Calculated properties

[r2SCAN+rVV10] K5As2 [R-3m, No. 166]: ΔEf = -0.48 eV atom⁻¹
[r2SCAN+U] CsMnVO4 [P1, No. 1]: ΔEf = -2.30 eV atom⁻¹
[r2SCAN+rVV10] orthorhombic cesium lead bromide: ΔEf = -1.46 eV atom⁻¹
[r2SCAN] Li4Mg3GeAs2 [P3m1, No. 156]: ΔEf = -0.68 eV atom⁻¹
[HSEsol] magnesium selenide [P42/mnm, No. 136]: ΔEf = -1.38 eV atom⁻¹ [measured: MgSe (phase not stated): formation enthalpy -65.2 kcal/mol (298 K)]
[r2SCAN+rVV10] Cs2TiCl4F2 [C2/m, No. 12]: ΔEf = -2.67 eV atom⁻¹
[r2SCAN+D4] germanium arsenide [R3m, No. 160]: ΔEf = 0.07 eV atom⁻¹
[PBE] DyPtGe [Pnma, No. 62]: ΔEf = -1.13 eV atom⁻¹
[r2SCAN] TlPtF3 [Pm-3m]: ΔEf = -1.35 eV atom⁻¹
[r2SCAN+U+rVV10] vanadium monoxide [Amm2, No. 38]: ΔEf = -2.11 eV atom⁻¹ [measured: VO (Fm-3m): formation enthalpy -432 kJ/mol (298 K)]
[r2SCAN] KNaBa2F6 [Fm-3m, No. 225]: ΔEf = -3.38 eV atom⁻¹
[HSE06] CoMnFe2O6 [R3, No. 146]: ΔEf = -1.67 eV atom⁻¹